{"formula": "LaCrSe3", "sg": "Pnma", "case": "(010) surface, 7.9 Å film", "xc": "GGA-PBEsol", "average nearest-neighbor distance ⟨dNN⟩ [Å]": 2.523, "slab thickness between the outermost nuclei [Å]": 6.577, "minimum distance between any two atoms [Å]": 2.362}
{"formula": "CrRu₃", "sg": "Pmmn", "case": "(001) facet, slab thickness = 4.6 Å", "xc": "r²SCAN", "average nearest-neighbor distance ⟨dNN⟩ [Å]": 2.484, "slab thickness between the outermost nuclei [Å]": 2.839, "minimum distance between any two atoms [Å]": 2.467}
{"formula": "LaFe₂PN", "sg": "Cmcm", "case": "(100) facet, slab thickness = 3.7 Å", "xc": "r²SCAN", "average nearest-neighbor distance ⟨dNN⟩ [Å]": 1.977, "slab thickness between the outermost nuclei [Å]": 2.023, "minimum distance between any two atoms [Å]": 1.692}
{"formula": "AgCu₄", "sg": "C2/m", "case": "(001) facet, slab thickness = 8.2 Å", "xc": "r²SCAN", "average nearest-neighbor distance ⟨dNN⟩ [Å]": 2.488, "slab thickness between the outermost nuclei [Å]": 7.145, "minimum distance between any two atoms [Å]": 2.439}
{"formula": "SrAuBi", "sg": "P-6m2", "case": "(11-20) surface, 9.5 Å film", "xc": "r²SCAN", "average nearest-neighbor distance ⟨dNN⟩ [Å]": 2.919, "slab thickness between the outermost nuclei [Å]": 7.837, "minimum distance between any two atoms [Å]": 2.710}
{"formula": "Fe4Pt2Pd3", "sg": "C2/m", "case": "(001) surface, 15.3 Å film", "xc": "r²SCAN", "average nearest-neighbor distance ⟨dNN⟩ [Å]": 2.631, "slab thickness between the outermost nuclei [Å]": 14.59, "minimum distance between any two atoms [Å]": 2.606}
{"formula": "Rb2ReBr6", "sg": "Fm-3m", "case": "(111) surface, 12.1 Å film", "xc": "HSE", "remark": "not the ground state", "average nearest-neighbor distance ⟨dNN⟩ [Å]": 2.772, "slab thickness between the outermost nuclei [Å]": 9.114, "minimum distance between any two atoms [Å]": 2.507}
{"formula": "K₂BC₃N₃", "sg": "Fdd2", "case": "(010) facet, slab thickness = 6.6 Å", "xc": "HSE", "average nearest-neighbor distance ⟨dNN⟩ [Å]": 1.565, "slab thickness between the outermost nuclei [Å]": 5.600, "minimum distance between any two atoms [Å]": 1.167}
{"formula": "Co₂GaGe", "sg": "Fm3̄m", "case": "(110) facet, slab thickness = 6.1 Å", "xc": "GGA-PBEsol", "average nearest-neighbor distance ⟨dNN⟩ [Å]": 2.424, "slab thickness between the outermost nuclei [Å]": 4.519, "minimum distance between any two atoms [Å]": 2.363}
{"formula": "YNi₂Cu", "sg": "R3̄m", "case": "(112̄0) facet, slab thickness = 4.0 Å", "xc": "r²SCAN", "average nearest-neighbor distance ⟨dNN⟩ [Å]": 2.439, "slab thickness between the outermost nuclei [Å]": 2.224, "minimum distance between any two atoms [Å]": 2.367}
{"formula": "FeCo₃", "sg": "P3̄m1", "case": "(101̄0) facet, slab thickness = 4.2 Å", "xc": "GGA-PBEsol", "average nearest-neighbor distance ⟨dNN⟩ [Å]": 2.389, "slab thickness between the outermost nuclei [Å]": 3.074, "minimum distance between any two atoms [Å]": 2.383}
{"formula": "ordered MgZr₀.₅Ti₀.₅", "sg": "P4mm", "case": "(110) facet, slab thickness = 10.5 Å", "xc": "r²SCAN", "average nearest-neighbor distance ⟨dNN⟩ [Å]": 2.930, "slab thickness between the outermost nuclei [Å]": 8.655, "minimum distance between any two atoms [Å]": 2.793}